{"formula": "monoclinic Mn2CoNi", "sg": "P2/m, no. 10", "xc": "DFT (r2SCAN)", "mean density of states in a window of roughly ±0.2 eV centred on EF [states/eV per atom]": 1.523, "average electron speed at the Fermi level [10⁵ m/s]": 2.710}